[DFT-PBEsol] FeNaRb2Br6 (space group Fm-3m, No. 225), lattice parameters set to Cs2NaFeBr6 values: K0 = 17 GPa
[PET-OMat-S (machine-learned potential)] Y3ScGeBiS2 (space group Pm, No. 6): K0 = 67 GPa
[PET-OMat-S (machine-learned potential)] TiCuN2 (space group Pnma, No. 62): K0 = 160 GPa
[PET-OMat-S (machine-learned potential)] Pb3AuRh4 (space group P4/mmm, No. 123): K0 = 125 GPa
[CAM-B3LYP] BaKP (space group F-43m, No. 216): K0 = 27 GPa
[SevenNet-l3i5 (machine-learned potential)] Sc3GaN3As (space group P3m1, No. 156), lattice parameters set to GaIn3N3As values: K0 = 82 GPa
[SevenNet-l3i5 (machine-learned potential)] Ti3MoAl2 (space group Cmmm), on the lattice of Ti3MoGa2: K0 = 125 GPa
[DFT (r2SCAN)] HfNi2Zn (space group P4/mmm): K0 = 158 GPa
[PET-OMat-S (machine-learned potential)] Fe2NbBa3S9 (space group P-3m1, No. 164): K0 = 60 GPa
[vdW-DF3-opt2] RbPb2F5 (space group I4/mmm): K0 = 31 GPa
[PET-OMAD-S (machine-learned potential)] NbCu3S4 (space group I-42m, No. 121), lattice parameters set to Cu3NbSe4 values: K0 = 37 GPa
[hybrid DFT (HSE06)] CuAuPd6 (space group P4/mmm, No. 123): K0 = 166 GPa
[GFN1-xTB (tight binding)] Pb5SSe4 (space group C2/m, No. 12): K0 = 101 GPa
[PET-MAD-S 1.6 (machine-learned potential)] Zn6AgTa (space group P4/mmm, No. 123): K0 = 105 GPa
[SevenNet-0 (machine-learned potential)] Al3AgCo2 (space group P3m1, No. 156): K0 = 125 GPa
[DFT (LDA)] Al2AgS4 (space group P-42m, No. 111): K0 = 50 GPa
[SevenNet-l3i5 (machine-learned potential)] Ga2Al2InN3As2 (space group Cm, No. 8): K0 = 88 GPa
[PET-OMat-S (machine-learned potential)] WNb2HfC3 (space group R3m, No. 160): K0 = 254 GPa
[DFT-PBEsol] In4GaN5 (space group I-4): K0 = 144 GPa
[DFT-PBEsol] PtSr2O4 (space group Cmmm, No. 65): K0 = 98 GPa
[MEAM (force field)] Al2Fe7 (space group P-3m1, No. 164): K0 = 150 GPa
[PET-MAD-S 1.6 (machine-learned potential)] Pb5SnSe5Te (space group P3m1, No. 156): K0 = 46 GPa
[EAM (force field)] Ni2Pt2CoFe3 (space group Pmmm, No. 47): K0 = 179 GPa
[MACE-MPA-0 (machine-learned potential)] AlNi2Mg (space group Fm-3m, No. 225): K0 = 124 GPa
[MACE-MPA-0 (machine-learned potential)] WLuN3 (space group C2/m, No. 12) (remark: doubtful: it relaxed to a cell whose proportions differ from the given one's by over 8%): K0 = 141 GPa
[PET-OMat-S+D3(BJ) (machine-learned potential)] BiSc2SbTe6 (space group Cm, No. 8): K0 = 41 GPa
[SevenNet-l3i5 (machine-learned potential)] MgZr2Pt9 (space group P4/mmm): K0 = 204 GPa
[DFT-PBEsol] Rh7Ir (space group Fm-3m, No. 225): K0 = 308 GPa
[MACE-MPA-0 (machine-learned potential)] ZnRu6Fe (space group P4/mmm, No. 123): K0 = 246 GPa
[DFT-PBEsol] PtRhScLi (space group F-43m, No. 216), lattice parameters set to MgScRhPt values: K0 = 94 GPa
[EAM (force field)] Ni4Pd2Co (space group R3m, No. 160): K0 = 154 GPa
[DFT-PBEsol] Ni4PtFeMn4 (space group P4mm, No. 99): K0 = 173 GPa